DFT results

formula; space group; case; method; remark; ⁷³Ge A-tensor principal component with the smallest absolute value [MHz]; ⁷³Ge hyperfine principal value A2 (ordered by magnitude) [MHz]; ⁷³Ge A-tensor eigenvalue of largest magnitude [MHz]
diamond-cubic Ge; Fd-3m; Nb on Ge's site, at the measured lattice, charge -1, spin 1, about Td symmetry, nucleus: Ge with 3 Ge at 2.44 Å and 1 Nb at 2.53 Å, 2.53 Å from the atom with the most spin, mean of 4 alike; HSE06 hybrid DFT; the isotropic part lacks core polarization; 17.0; 17.0; 18.3